An O atom (bonded to 1 Ga and 2 Zn; 2.59 Å from the defect) at an O vacancy (charge 0; the missing O was bonded to 1 In, 1 Ga and 2 Zn; nearest metals In at 1.5 Å, Ga at 1.8 Å, Zn at 1.8 Å, Zn at 2.8 Å and Ga at 3.7 Å) in amorphous oxide with a metal composition of In:Ga:Zn = 2:1:1 was studied in DFT-r2SCAN (remark: not checked against measurements; a learned potential made the glass; with the core hole its sign may differ), where its initial-state contribution to the O 1s binding energy shift from the average over O atoms in the defect-free film equals -0.49 eV and its O 1s binding energy shift without final-state effects, relative to the same atom in the absence of the defect equals 0.42 eV.

Within DFT-r2SCAN, an O atom (bonded to 1 In, 1 Ga and 2 Zn; 3.02 Å from the defect) at an O vacancy holding one H (charge -1; as H on metal; the missing O was bonded to 1 In and 3 Ga; nearest metals Ga at 2.0 Å, Ga at 2.2 Å, Ga at 2.5 Å, In at 2.5 Å and In at 2.9 Å) in amorphous InGaZnO4 (remark: not checked against measurements; a learned potential made the glass; metals trap two of the electrons, and in HSE06 such forms are almost never as stable as charge +1; without the cell's charged background, about 0.2 eV higher per unit of positive charge; with the core hole its sign may differ) is found to have an initial-state contribution to the O 1s binding energy shift from the average over O atoms in the defect-free film of -0.18 eV and an O 1s binding energy shift without final-state effects, relative to the same atom in the absence of the defect of 0.07 eV.

Within DFT-r2SCAN, an O atom (neighbours Zn at 1.96 Å (which has 4 O), In at 2.17 Å (6 O), In at 2.20 Å (6 O), In at 2.22 Å (6 O)) in amorphous oxide with a metal composition of In:Ga:Zn = 2:1:3 (undefected host, quenched structure no. 1) (remark: not checked against measurements; a learned potential made the glass) is found to have an initial-state contribution to the O 1s binding energy shift from the average over O atoms in the defect-free film of 0.27 eV.

Within DFT-r2SCAN, an O atom (bonded to 2 In and 2 Zn; 3.93 Å from the defect) at interstitial H (charge +1; as a hydroxyl; nearest metals Zn at 2.2 Å, Zn at 2.3 Å, In at 2.4 Å, Zn at 2.8 Å and In at 2.9 Å) in amorphous indium-zinc oxide (1:1 In:Zn) (remark: not checked against measurements; a learned potential made the glass; without the cell's charged background, about 0.2 eV higher per unit of positive charge; with the core hole its sign may differ) is found to have an initial-state contribution to the O 1s binding energy shift from the average over O atoms in the defect-free film of 0.00 eV and an O 1s binding energy shift without final-state effects, relative to the same atom in the absence of the defect of 0.20 eV.

Within DFT-r2SCAN, an O atom (bonded to 2 In and 1 Ga; 3.45 Å from the defect) at an O vacancy holding two H (charge +2; as one H on metal and a hydroxyl; the missing O was bonded to 2 In and 1 Ga; nearest metals Ga at 1.9 Å, In at 2.1 Å, In at 2.2 Å, Ga at 3.2 Å and Ga at 3.2 Å) in amorphous oxide with a metal composition of In:Ga:Zn = 1:3:2 (remark: not checked against measurements; a learned potential made the glass; without the cell's charged background, about 0.2 eV higher per unit of positive charge; with the core hole its sign may differ) is found to have an initial-state contribution to the O 1s binding energy shift from the average over O atoms in the defect-free film of -0.34 eV and an O 1s binding energy shift without final-state effects, relative to the same atom in the absence of the defect of 0.30 eV.

An O atom (bonded to 1 In, 1 Ga and 1 Zn; 2.53 Å from the defect) at an O vacancy (charge +2; the missing O was bonded to 1 In and 2 Ga; nearest metals Ga at 2.0 Å, In at 2.1 Å, Ga at 2.3 Å, Zn at 2.7 Å and In at 3.4 Å) in amorphous oxide with a metal composition of In:Ga:Zn = 3:1:1 was studied in DFT-r2SCAN (remark: not checked against measurements; a learned potential made the glass; without the cell's charged background, about 0.2 eV higher per unit of positive charge; with the core hole its sign may differ), where its initial-state contribution to the O 1s binding energy shift from the average over O atoms in the defect-free film equals -0.11 eV and its O 1s binding energy shift without final-state effects, relative to the same atom in the absence of the defect equals 0.19 eV.

An O atom (bonded to 1 In, 2 Ga and 1 Zn; 3.22 Å from the defect) at an O vacancy (charge 0; the missing O was bonded to 1 In, 1 Ga and 2 Zn; nearest metals Zn at 1.5 Å, Ga at 1.7 Å, In at 1.9 Å, Zn at 2.6 Å and Zn at 3.6 Å) in amorphous oxide with a metal composition of In:Ga:Zn = 2:1:2 was studied in DFT-r2SCAN (remark: not checked against measurements; a learned potential made the glass; with the core hole its sign may differ), where its initial-state contribution to the O 1s binding energy shift from the average over O atoms in the defect-free film equals 0.10 eV and its O 1s binding energy shift without final-state effects, relative to the same atom in the absence of the defect equals -0.09 eV.

Within DFT-r2SCAN, an O atom (bonded to 2 Ga and 2 Zn; 3.16 Å from the defect) at an O vacancy holding one H (charge +1; as H on metal; the missing O was bonded to 1 Ga and 3 Zn; nearest metals Ga at 1.8 Å, Zn at 1.9 Å, Zn at 2.4 Å, Zn at 3.0 Å and Zn at 3.2 Å) in amorphous gallium-zinc oxide (1:2 Ga:Zn) (remark: not checked against measurements; a learned potential made the glass; without the cell's charged background, about 0.2 eV higher per unit of positive charge; with the core hole its sign may differ) is found to have an initial-state contribution to the O 1s binding energy shift from the average over O atoms in the defect-free film of 0.78 eV and an O 1s binding energy shift without final-state effects, relative to the same atom in the absence of the defect of 0.13 eV.

An O atom (bonded to 3 In and 1 Zn; 3.48 Å from the defect) at an O vacancy holding one H (charge +1; as H on metal; the missing O was bonded to 2 In and 1 Zn; nearest metals In at 2.1 Å, In at 2.1 Å, Zn at 2.2 Å, In at 3.2 Å and Zn at 3.2 Å) in amorphous oxide with a metal composition of In:Ga:Zn = 5:1:3 was studied in DFT-r2SCAN (remark: not checked against measurements; a learned potential made the glass; without the cell's charged background, about 0.2 eV higher per unit of positive charge; with the core hole its sign may differ), where its initial-state contribution to the O 1s binding energy shift from the average over O atoms in the defect-free film equals -0.10 eV and its O 1s binding energy shift without final-state effects, relative to the same atom in the absence of the defect equals -0.04 eV.

Within DFT-r2SCAN, an O atom (bonded to 1 In and 3 Zn; 3.86 Å from the defect) at interstitial H (charge +1; as a hydroxyl; nearest metals Zn at 2.2 Å, Zn at 2.5 Å, In at 2.6 Å, In at 2.8 Å and In at 2.8 Å) in amorphous oxide with a metal composition of In:Ga:Zn = 1:1:2 (remark: not checked against measurements; a learned potential made the glass; without the cell's charged background, about 0.2 eV higher per unit of positive charge; with the core hole its sign may differ) is found to have an initial-state contribution to the O 1s binding energy shift from the average over O atoms in the defect-free film of -0.24 eV and an O 1s binding energy shift without final-state effects, relative to the same atom in the absence of the defect of 0.13 eV.

An O atom (bonded to 1 Ga and 3 Zn; 3.52 Å from the defect) at interstitial H (charge +1; as a hydroxyl; nearest metals Zn at 2.6 Å, Zn at 2.7 Å, Zn at 2.8 Å, Zn at 3.0 Å and Zn at 3.0 Å) in amorphous gallium-zinc oxide (1:5 Ga:Zn) was studied in DFT-r2SCAN (remark: not checked against measurements; a learned potential made the glass; includes a lasting rearrangement of the glass; without the cell's charged background, about 0.2 eV higher per unit of positive charge; with the core hole its sign may differ), where its initial-state contribution to the O 1s binding energy shift from the average over O atoms in the defect-free film equals -0.21 eV and its O 1s binding energy shift without final-state effects, relative to the same atom in the absence of the defect equals 0.01 eV.

An O atom (neighbours Ga at 1.83 Å (which has 4 O), Zn at 1.96 Å (4 O), In at 2.10 Å (5 O)) in amorphous oxide with a metal composition of In:Ga:Zn = 4:2:3 (undefected host, quenched structure no. 6) was studied in DFT-r2SCAN (remark: not checked against measurements; a learned potential made the glass), where its initial-state contribution to the O 1s binding energy shift from the average over O atoms in the defect-free film equals 0.14 eV.

Within DFT-r2SCAN, an O atom (bonded to 2 In and 1 Ga; 3.86 Å from the defect) at an O vacancy holding one H (charge -1; as H on metal; the missing O was bonded to 1 In, 1 Ga and 1 Zn; nearest metals Ga at 1.8 Å, Zn at 2.1 Å, In at 2.7 Å, In at 3.0 Å and Zn at 3.0 Å) in amorphous In-Ga-Zn oxide (In:Ga:Zn = 5:1:6) (remark: not checked against measurements; a learned potential made the glass; it may ionize in a larger cell; metals trap two of the electrons, and in HSE06 such forms are almost never as stable as charge +1; includes a lasting rearrangement of the glass; without the cell's charged background, about 0.2 eV higher per unit of positive charge; with the core hole its sign may differ) is found to have an initial-state contribution to the O 1s binding energy shift from the average over O atoms in the defect-free film of 0.19 eV and an O 1s binding energy shift without final-state effects, relative to the same atom in the absence of the defect of -0.06 eV.

Within DFT-r2SCAN, an O atom (bonded to 1 In, 1 Ga and 2 Zn; 2.81 Å from the defect) at an O vacancy holding one H (charge +1; as H on metal; the missing O was bonded to 1 In and 2 Zn; nearest metals Zn at 1.8 Å, In at 2.0 Å, Zn at 3.0 Å, Zn at 3.1 Å and Ga at 3.1 Å) in amorphous oxide with a metal composition of In:Ga:Zn = 1:1:4 (remark: not checked against measurements; a learned potential made the glass; without the cell's charged background, about 0.2 eV higher per unit of positive charge; with the core hole its sign may differ) is found to have an initial-state contribution to the O 1s binding energy shift from the average over O atoms in the defect-free film of 0.96 eV and an O 1s binding energy shift without final-state effects, relative to the same atom in the absence of the defect of 0.21 eV.

An O atom (bonded to 3 In; to 4 In without the defect; 3.36 Å from the defect) at an O vacancy (charge 0; the missing O was bonded to 4 In; nearest metals In at 1.8 Å, In at 2.0 Å, In at 2.6 Å, In at 3.0 Å and In at 3.7 Å) in In<sub>2</sub>O<sub>3</sub> with an amorphous structure was studied in DFT-r2SCAN (remark: not checked against measurements; a learned potential made the glass; it may ionize in a larger cell; with the core hole its sign may differ), where its initial-state contribution to the O 1s binding energy shift from the average over O atoms in the defect-free film equals 0.15 eV and its O 1s binding energy shift without final-state effects, relative to the same atom in the absence of the defect equals 0.02 eV.

Within DFT-r2SCAN, an O atom (bonded to 1 In and 2 Ga; 3.93 Å from the defect) at an O vacancy holding one H (charge +1; as H on metal; the missing O was bonded to 1 Ga and 3 Zn; nearest metals Zn at 1.7 Å, Zn at 1.9 Å, Zn at 2.1 Å, Ga at 2.7 Å and In at 3.5 Å) in amorphous oxide with a metal composition of In:Ga:Zn = 1:2:1 (remark: not checked against measurements; a learned potential made the glass; without the cell's charged background, about 0.2 eV higher per unit of positive charge; with the core hole its sign may differ) is found to have an initial-state contribution to the O 1s binding energy shift from the average over O atoms in the defect-free film of 0.06 eV and an O 1s binding energy shift without final-state effects, relative to the same atom in the absence of the defect of 0.26 eV.

An O atom (neighbours Ga at 1.86 Å (which has 4 O), Ga at 1.96 Å (4 O), In at 2.27 Å (5 O), In at 2.57 Å (6 O); 2.08 Å from the defect) at an O vacancy (charge 0; the missing O was bonded to 1 In, 2 Ga and 1 Zn; nearest metals In at 1.7 Å, Ga at 2.0 Å, Zn at 2.1 Å, Ga at 2.2 Å and In at 3.7 Å) in amorphous oxide with a metal composition of In:Ga:Zn = 3:1:2 was studied in DFT-r2SCAN (remark: not checked against measurements; a learned potential made the glass; it may ionize in a larger cell; with the core hole its sign may differ), where its initial-state contribution to the O 1s binding energy shift from the average over O atoms in the defect-free film equals 0.38 eV and its O 1s binding energy shift without final-state effects, relative to the same atom in the absence of the defect equals 0.70 eV.

Within DFT-r2SCAN, an O atom (bonded to 2 In and 1 Ga; 3.38 Å from the defect) at an O vacancy holding one H (charge -1; as H on metal; the missing O was bonded to 3 In; nearest metals In at 1.6 Å, In at 2.1 Å, Ga at 3.1 Å, In at 3.5 Å and In at 3.6 Å) in amorphous indium-gallium oxide (1:1 In:Ga) (remark: not checked against measurements; a learned potential made the glass; it may ionize in a larger cell; metals trap two of the electrons, and in HSE06 such forms are almost never as stable as charge +1; without the cell's charged background, about 0.2 eV higher per unit of positive charge; with the core hole its sign may differ) is found to have an initial-state contribution to the O 1s binding energy shift from the average over O atoms in the defect-free film of -0.41 eV and an O 1s binding energy shift without final-state effects, relative to the same atom in the absence of the defect of 0.01 eV.

An O atom (bonded to 5 Zn; to 4 Zn without the defect; 3.79 Å from the defect) at an O vacancy holding one H (charge -1; as H on metal; the missing O was bonded to 1 In and 3 Zn; nearest metals Zn at 1.5 Å, Zn at 1.8 Å, In at 2.0 Å, Zn at 2.5 Å and Zn at 3.1 Å) in amorphous indium-zinc oxide (1:3 In:Zn) was studied in DFT-r2SCAN (remark: not checked against measurements; a learned potential made the glass; it may ionize in a larger cell; metals trap two of the electrons, and in HSE06 such forms are almost never as stable as charge +1; without the cell's charged background, about 0.2 eV higher per unit of positive charge; with the core hole its sign may differ), where its initial-state contribution to the O 1s binding energy shift from the average over O atoms in the defect-free film equals -0.24 eV and its O 1s binding energy shift without final-state effects, relative to the same atom in the absence of the defect equals -0.26 eV.

An O atom (bonded to 3 In and 1 Zn; 3.84 Å from the defect) at interstitial H (charge -1; as H on metal; nearest metals In at 1.9 Å, In at 1.9 Å, In at 3.0 Å, In at 3.1 Å and In at 3.4 Å) in amorphous indium-zinc oxide (2:1 In:Zn) was studied in DFT-r2SCAN (remark: not checked against measurements; a learned potential made the glass; the structure isn't a minimum in HSE06; usually not the lowest form at this charge; without the cell's charged background, about 0.2 eV higher per unit of positive charge; with the core hole its sign may differ), where its initial-state contribution to the O 1s binding energy shift from the average over O atoms in the defect-free film equals -0.12 eV and its O 1s binding energy shift without final-state effects, relative to the same atom in the absence of the defect equals -0.14 eV.

Within DFT-r2SCAN, an O atom (bonded to 3 Ga; 2.89 Å from the defect) at an O vacancy (charge +2; the missing O was bonded to 3 Ga; nearest metals Ga at 2.0 Å, Ga at 2.1 Å, Ga at 2.7 Å, Ga at 3.0 Å and Ga at 3.0 Å) in Ga<sub>2</sub>O<sub>3</sub> with an amorphous structure (remark: not checked against measurements; a learned potential made the glass; without the cell's charged background, about 0.2 eV higher per unit of positive charge; with the core hole its sign may differ) is found to have an initial-state contribution to the O 1s binding energy shift from the average over O atoms in the defect-free film of 0.09 eV and an O 1s binding energy shift without final-state effects, relative to the same atom in the absence of the defect of 0.41 eV.

Within DFT-r2SCAN, an O atom (bonded to 4 In; 3.55 Å from the defect) at interstitial H (charge +1; as a hydroxyl; nearest metals Zn at 2.4 Å, In at 2.6 Å, Ga at 2.6 Å, In at 2.7 Å and In at 2.8 Å) in amorphous In-Ga-Zn oxide (In:Ga:Zn = 10:1:1) (remark: not checked against measurements; a learned potential made the glass; without the cell's charged background, about 0.2 eV higher per unit of positive charge; with the core hole its sign may differ) is found to have an initial-state contribution to the O 1s binding energy shift from the average over O atoms in the defect-free film of 0.48 eV and an O 1s binding energy shift without final-state effects, relative to the same atom in the absence of the defect of 0.04 eV.

An O atom (bonded to 4 In; 2.91 Å from the defect) at an O vacancy holding one H (charge -1; as H on metal; the missing O was bonded to 3 In; nearest metals In at 1.9 Å, In at 2.0 Å, In at 2.4 Å, In at 2.7 Å and Zn at 4.0 Å) in amorphous In-Zn oxide (In:Zn = 5:1) was studied in DFT-r2SCAN (remark: not checked against measurements; a learned potential made the glass; the structure isn't a minimum in HSE06; it may ionize in a larger cell; metals trap two of the electrons, and in HSE06 such forms are almost never as stable as charge +1; without the cell's charged background, about 0.2 eV higher per unit of positive charge; with the core hole its sign may differ), where its initial-state contribution to the O 1s binding energy shift from the average over O atoms in the defect-free film equals 0.15 eV and its O 1s binding energy shift without final-state effects, relative to the same atom in the absence of the defect equals 0.20 eV.

Within DFT-r2SCAN, an O atom (bonded to 1 In, 1 Ga and 1 Zn; 3.39 Å from the defect) at interstitial H (charge -1; as H on metal; nearest metals Ga at 1.7 Å, Zn at 1.8 Å, Ga at 2.2 Å, Ga at 2.6 Å and In at 3.5 Å) in amorphous oxide with a metal composition of In:Ga:Zn = 1:3:6 (remark: not checked against measurements; a learned potential made the glass; usually not the lowest form at this charge; without the cell's charged background, about 0.2 eV higher per unit of positive charge; with the core hole its sign may differ) is found to have an initial-state contribution to the O 1s binding energy shift from the average over O atoms in the defect-free film of -0.36 eV and an O 1s binding energy shift without final-state effects, relative to the same atom in the absence of the defect of -0.17 eV.

Within DFT-r2SCAN, an O atom (bonded to 2 In and 1 Ga; 3.68 Å from the defect) at interstitial H (charge -1; as a hydroxyl; nearest metals In at 2.5 Å, In at 2.7 Å, Ga at 2.8 Å, In at 2.8 Å and In at 2.9 Å) in amorphous In-Ga-Zn oxide (In:Ga:Zn = 2:2:1) (remark: not checked against measurements; a learned potential made the glass; metals trap two of the electrons, and in HSE06 such forms are almost never as stable as charge +1; without the cell's charged background, about 0.2 eV higher per unit of positive charge; with the core hole its sign may differ) is found to have an initial-state contribution to the O 1s binding energy shift from the average over O atoms in the defect-free film of -0.64 eV and an O 1s binding energy shift without final-state effects, relative to the same atom in the absence of the defect of 0.05 eV.

Within DFT-r2SCAN, an O atom (bonded to 3 In and 1 Zn; 3.33 Å from the defect) at an O vacancy (charge 0; the missing O was bonded to 4 In; nearest metals In at 1.7 Å, In at 1.9 Å, In at 2.4 Å, In at 2.7 Å and In at 3.5 Å) in amorphous oxide with a metal composition of In:Ga:Zn = 4:1:1 (remark: not checked against measurements; a learned potential made the glass; with the core hole its sign may differ) is found to have an initial-state contribution to the O 1s binding energy shift from the average over O atoms in the defect-free film of 0.16 eV and an O 1s binding energy shift without final-state effects, relative to the same atom in the absence of the defect of 0.03 eV.